Computed values

KLiSnS2 (C2/m), at 1 GPa / HSE06 hybrid DFT (remark: without LO-TO splitting) / ω_max(Γ): 468 cm^-1
Cd8S6TeSe (#6) / evGW0@r2SCAN / calculated Eg^dir: 1.964 eV
AgCu2AuSn2 (I4mm) / r2SCAN+SOC (remark: doubtful: it includes the strain energy of another functional's geometry) / formation energy from the elements: 0.02 eV atom⁻¹
HfTiNbIn (#99) / DFT (PBEsol) / calculated band gap Eg: 0.00 eV